DFT results

- PbS (P63/mmc): HSE06 computed widest gap near the Fermi level 0.347 eV, computed gap between filled and empty levels 0.347 eV; vs measured: PbS (cubic, Fm-3m): band gap = 0.41 eV (298 K)
- monoclinic YTlP2Se6 (P2_1), Cl_Se center (site 6 of 6), doped with 4.17% chlorine: PBEsol computed widest gap near the Fermi level 0.932 eV, computed gap between filled and empty levels 0.098 eV
- monoclinic Sc4BiAs2 (P2_1/m), Pb_Bi center, on 1 of 4 sublattice sites: r²SCAN substitution energy 0.52 eV
- tetragonal Ir2Rh (I4_1/amd): r²SCAN volume 14.0 Å³ per atom
- orthorhombic Sc2Pt5Zn (Pbam): PBEsol (remark: without LO-TO splitting) highest zone-center phonon 266 cm⁻¹
- orthorhombic Li (Immm), Hf_Li center, on 1 of 48 sublattice sites: HSE06 density of states within about 0.4 eV of the Fermi level 0.425 states/eV per atom
- rhombohedral Ag4Sn2Se5 (R-3m): PBEsol bulk modulus 60 GPa
- orthorhombic Pt3Ni (Pmmm), (110) surface plane, 8.8 Å thick film: EV93 magnetic moment 0.47 μB per atom
- CoSb2-type IrN2: HSE06 computed widest gap near the Fermi level 1.112 eV, computed gap between filled and empty levels 1.112 eV
- triclinic Al2Te2ClI (P1): rev-vdW-DF2 volume 34.3 Å³ per atom
- MgCrO3 (R-3): r2SCAN-L density of states within about 0.2 eV of the Fermi level 0.567 states/eV per atom, spin polarisation near the Fermi level 100 %, largest spin moment on one atom 2.034 μB
- tetragonal Pd2AuIn (P4/mmm), neutral V_Au center, simulation box of 32 atoms: r2SCAN-L density of states within about 0.4 eV of the Fermi level 0.255 states/eV per atom